Within revPBE, NiPdGeSi (Pmn21) is found to have a formation energy of -0.35 eV/atom.

L21 Co2VSi was studied in GGA-PBEsol, where its formation energy equals -0.47 eV/atom.

Within PBE+D3(BJ), InBi3Se3Te3 (R3m) is found to have a formation energy of -0.31 eV/atom.

Within optB88-vdW, HgZnSe2 (P3m1) is found to have a formation energy of -0.46 eV/atom.

HfMo5N6 (P-6m2) was studied in GGA-PBE, where its formation energy equals -0.57 eV/atom.

Within r²SCAN, Zr3NbO8 (I4/mmm) is found to have a formation energy of -3.38 eV/atom.

NbHfSn2O6 (Fm-3m) was studied in MACE-MPA-0 (machine-learned potential), where its formation energy equals -2.27 eV/atom.

CoFeB2 (Pmn2_1) was studied in GGA-PBEsol (remark: doubtful: it includes the strain energy of another functional's geometry), where its formation energy equals -0.47 eV/atom.

TaAlN2O (Fmmm) was studied in GGA-PBEsol, where its formation energy equals -0.99 eV/atom.

AlCuNF (P3m1) was studied in MS2, where its formation energy equals -1.21 eV/atom.

Within GGA-PBE, Al2Sc3N5 (I4/mmm) (remark: doubtful: it includes the strain energy of another functional's geometry) is found to have a formation energy of -1.58 eV/atom.

Within PBE+SOC, WP (P-6m2) is found to have a formation energy of -0.37 eV/atom.

ZnCdSSe (P3m1) was studied in GGA-PBE, where its formation energy equals -0.65 eV/atom.

HfSi4C5 (I-4) was studied in revPBE+SOC (remark: doubtful: it includes the strain energy of another functional's geometry), where its formation energy equals -0.15 eV/atom.

Within r²SCAN, Ca2Mg4PBi3 (P3m1) is found to have a formation energy of -0.77 eV/atom.

Pb2BiTaO6 (Amm2) was studied in LDA (remark: doubtful: it includes the strain energy of another functional's geometry), where its formation energy equals -1.89 eV/atom.

Bi2NaRbO4 (C2) was studied in GGA-PBE, where its formation energy equals -1.34 eV/atom.

GaInPAs (R3m) was studied in GGA-PBE, where its formation energy equals -0.29 eV/atom.

Within MACE-MPA-0 (machine-learned potential), CoTiGe2 (P4/mmm) is found to have a formation energy of -0.21 eV/atom.

In the lab, Ni3B (orthorhombic, Pnma) shows a formation enthalpy of -88.9 kJ/mol, or -0.23 eV/atom (298 K). Within GGA-PBE, Ni3B (R-3c) is found to have a formation energy of -0.10 eV/atom.

NbLaPb2O6 (Fm-3m) was studied in GGA-PBEsol, where its formation energy equals -2.13 eV/atom.

PbSc2ZnO6 (P-6m2) was studied in LDA (remark: doubtful: it includes the strain energy of another functional's geometry), where its formation energy equals -2.45 eV/atom.

Ga3P2As (Cc) was studied in PET-OMat-S (machine-learned potential), where its formation energy equals -0.39 eV/atom.

Within LDA, ZnGeO2 (P4/nmm) (remark: doubtful: it includes the strain energy of another functional's geometry) is found to have a formation energy of -1.28 eV/atom.

Experimentally, SiC (P63mc) has a formation enthalpy of -66.6 kJ/mol (4H). 4H-SiC was studied in GGA-PBEsol, where its formation energy equals -0.26 eV/atom.

TaGaSr2O6 (P4/mbm) was studied in GGA-PBEsol, where its formation energy equals -2.85 eV/atom.

NbTaP2 (Imm2) (ordered, space group Imm2, 33% unlike pairs) was studied in PET-OMAD-S (machine-learned potential), where its formation energy equals -1.07 eV/atom.

Within PET-OMAD-S (machine-learned potential), CdMgNa4 (I422) is found to have a formation energy of 0.02 eV/atom.

Within SevenNet-0 (machine-learned potential), Ti3PdGe2Si2 (Pm) (remark: doubtful: it relaxed to a cell whose proportions differ from the given one's by over 8%) is found to have a formation energy of -0.52 eV/atom.

Cr2CoP3 (Pm) was studied in GGA-PBE, where its formation energy equals -0.56 eV/atom.

Al2Ga2Sb3As (Pm) was studied in PBE+D3 (remark: doubtful: it includes the strain energy of another functional's geometry), where its formation energy equals -0.20 eV/atom.

GaCa2SbO6 (P4/mmm) was studied in optB88-vdW, where its formation energy equals -2.40 eV/atom.